Computed values

At the r2SCAN level, the (110) face of cubic cobalt aluminide in P213 shows a surface energy γ of 2.39 J/m^2. According to r2SCAN, Sm2Os3Zn in P63/mmc (remark: 4f moments left out) has a magnetization M of 0.00 Bohr magnetons per atom. At the r2SCAN+rVV10 level, trigonal GaN4SbZn2 in P-3m1 shows a magnetization M of 0.00 Bohr magnetons per atom. According to r2SCAN, cubic AgGaY2 in Fm-3m has a ρ of 6.29 g/cm3, an energy above the convex hull of competing phases of 22 meV atom⁻¹, a cohesive energy per atom of 4.01 eV atom⁻¹ and a N(E_F) of 0.57 per eV per atom. According to r2SCAN, monoclinic As4Li3O12 in C2/m has a shear modulus μ of 46 GPa and a Young's modulus E of 117 GPa. According to r2SCAN, the (10-11) face of trigonal O48Sn16TcZr7 in P-31m has a surface energy γ of 1.23 J/m^2. According to HSE06, monoclinic As16AuCo7O48 in C2/m (remark: the magnetic order is undecided) has a maximum local magnetic moment of 2.69 μ_B, a magnetisation μ_0M of 0.03 T and a ferromagnetic stabilization energy relative to the lowest competing magnetic order of -7 meV per magnetic atom. At the r2SCAN level, HfNiPd in P4/nmm shows an enthalpy of formation of -0.58 eV atom⁻¹. According to r2SCAN, orthorhombic Ce3Ge2Si in Cmcm has an enthalpy of formation of -0.82 eV atom⁻¹. According to HSE06, monoclinic FeP6Pt in P2/c has a computed minimum direct band gap of 0.61 eV. According to r2SCAN, PbSm2ZrO7 in Pmm2 (remark: 4f levels left out) has a computed minimum direct band gap of 2.13 eV. According to r2SCAN, the (111) surface of YGe3 in Cmcm has a WF of 3.74 eV.